Calculated properties

We ran r²SCAN+rVV10 on F substituting for O (next to 4 Mg and 2 Ni) in MgNiO2 [Pmmm] (1 in 24) (remark: doubtful: it includes the strain energy of another functional's geometry) and found that its substitution energy is 1.2 eV.
When Ti5Al3 [Fmmm] is calculated with DFT (r2SCAN), the lattice constant a is 5.731 Å, the lattice constant b is 8.050 Å, the lattice constant c is 11.38 Å, the density is 4.053 g/cm³, the mean distance to the nearest neighbour is 2.819 Å and the mean distance from Ti to its 12 nearest neighbours is 2.851 Å.